Sr2Cu4AgGe3 (space group No. 115) | r2SCAN | width of the photon-energy range with hyperbolic dispersion 0.00 eV | mean imaginary dielectric constant ε₂ due to interband transitions at wavelengths of 800 to 2500 nm 32
Ba2MgZn (space group P4/mmm) | r2SCAN | width of the photon-energy range with hyperbolic dispersion 0.00 eV | mean imaginary dielectric constant ε₂ due to interband transitions at wavelengths of 800 to 2500 nm 25
Ni8Si2Sb (space group No. 12) | r2SCAN | width of the photon-energy range with hyperbolic dispersion 0.00 eV | mean imaginary dielectric constant ε₂ due to interband transitions at wavelengths of 800 to 2500 nm 36
Sc3TaIr4 (space group No. 139) | r2SCAN | width of the photon-energy range with hyperbolic dispersion 0.00 eV | mean imaginary dielectric constant ε₂ due to interband transitions at wavelengths of 800 to 2500 nm 27
Ca2Pt2Sn (space group No. 15) | r2SCAN | width of the photon-energy range with hyperbolic dispersion 0.00 eV | mean imaginary dielectric constant ε₂ due to interband transitions at wavelengths of 800 to 2500 nm 21
Bi3Sb (space group No. 25) | r2SCAN+rVV10 | width of the photon-energy range with hyperbolic dispersion 0.20 eV | mean imaginary dielectric constant ε₂ due to interband transitions at wavelengths of 800 to 2500 nm 73
SrSbAs (space group P21/m) | r2SCAN+rVV10 | width of the photon-energy range with hyperbolic dispersion 0.00 eV | mean imaginary dielectric constant ε₂ due to interband transitions at wavelengths of 800 to 2500 nm 24
Cu3Te4 (space group No. 12) | r2SCAN | width of the photon-energy range with hyperbolic dispersion 0.00 eV | mean imaginary dielectric constant ε₂ due to interband transitions at wavelengths of 800 to 2500 nm 46
BaRuGaP (space group No. 129) | r2SCAN | width of the photon-energy range with hyperbolic dispersion 0.28 eV | mean imaginary dielectric constant ε₂ due to interband transitions at wavelengths of 800 to 2500 nm 22
CoPdGe4 (space group No. 166) | r2SCAN | width of the photon-energy range with hyperbolic dispersion 0.00 eV | mean imaginary dielectric constant ε₂ due to interband transitions at wavelengths of 800 to 2500 nm 34
Pd8Si2As (space group No. 12) | r2SCAN | width of the photon-energy range with hyperbolic dispersion 0.00 eV | mean imaginary dielectric constant ε₂ due to interband transitions at wavelengths of 800 to 2500 nm 27
Pr2Ni12P7 (space group P-6) | r2SCAN | width of the photon-energy range with hyperbolic dispersion 0.00 eV | mean imaginary dielectric constant ε₂ due to interband transitions at wavelengths of 800 to 2500 nm 44